DFT results

r2SCAN+rVV10 run on α-cristobalite SiO2(101) with 4.9 single Si-OH groups per nm², reaction Hf-O-H* + ZrCl4 → Hf-O-ZrCl3* + HCl (next cycle's ligand exchange; following O-H* + HfCl4 → O-HfCl3* + HCl and then O-HfCl3* + H2O → O-HfCl2(OH)* + HCl and then O-HfCl2(OH)* + H2O → O-HfCl(OH)2* + HCl and then O-HfCl(OH)2* + H2O → O-Hf(OH)3* + HCl; the grafted Hf is bonded to one O and one OH of the surface), 1.63 nm² cell (remark: not checked against measurements) finished: reactant adsorption energy (negative if bound) = -1.97 eV